r2SCAN gives an O atom (neighbours Ga at 1.89 Å (which has 4 O), Ga at 1.92 Å (3 O), Ga at 1.98 Å (5 O); 2.08 Å from the defect) at an O vacancy with one H 2.4 Å away (charge -1; as H on metal; the missing O was bonded to 3 Ga; the metals nearest to the vacant site are Ga at 1.4 Å, Zn at 2.0 Å, Ga at 2.3 Å, Zn at 3.0 Å and Ga at 3.2 Å) in In-Ga-Zn oxide (amorphous, 1:2:1 metal atomic ratio) (remark: not checked against measurements; a learned potential made the glass; metals trap two of the electrons, and in HSE06 such forms are almost never as stable as charge +1; without the cell's charged background, about 0.2 eV higher per unit of positive charge; with the core hole its sign may differ) an initial-state O 1s binding energy relative to the average for oxygen in the defect-free film of 0.44 eV and an initial-state ΔBE(O 1s) vs. the same atom without the defect of 0.65 eV.
PBEsol gives Cu substituted for Mo at the coincidence interface of tetragonal MoSi2(110) and the O-terminated α-quartz SiO2(0001) surface (1.59 nm² of interface per solute atom, surface cell ratio 9:7, relative rotation 19°, residual SiO2 strain 4.4% / 4%) (remark: the same calculation in r2SCAN missed its lab check; an idealized interface, with no sites tried inside the SiO2; the partner has distorted; the conductor would break within itself first; the fracture surfaces are metastable; the bare oxygen-rich face may have a lower form) a Rice-Wang change in cleavage work per impurity atom (negative when embrittling), impurity left on the MoSi2 side of the cleaved interface of -0.87 eV.